Compound & Symmetry & Case & Method & Result \\
\hline
hexagonal TiBaHO2 & - & - & r2SCAN & mean atomic volume 13.4 A^3/atom \\
rhombohedral MoCr3Mg2Te8 & #166 & - & r²SCAN+rVV10 & compression modulus 55 GPa \\
monoclinic V2AlLiO4 & #10 & - & r²SCAN+U & mean atomic volume 8.9 A^3/atom \\
Cu2Se3 & Pnma & no spin & r²SCAN+rVV10 & calculated band gap 0.00 eV \\
orthorhombic CrBiGeO5 & #55 & - & r²SCAN+U & magnetic moment per atom 0.00 μB/atom \\
tetragonal RhPd7Se8 & #81 & - & r2SCAN & D_calc 7.67 g cm⁻³; energy above the convex hull of competing phases 51 meV/atom; cohesive energy 3.75 eV per atom; DOS at the Fermi level 0.06 per eV per atom \\
tetragonal CoMoMg & #129 & - & r2SCAN & D_calc 6.28 g cm⁻³; energy above the convex hull of competing phases 156 meV/atom; cohesive energy 3.87 eV per atom; DOS at the Fermi level 0.80 per eV per atom \\
monoclinic AlIn2N2 & #6 & - & r2SCAN & D_calc 6.07 g cm⁻³; energy above the convex hull of competing phases 54 meV/atom; cohesive energy 4.23 eV per atom; DOS at the Fermi level 0.09 per eV per atom \\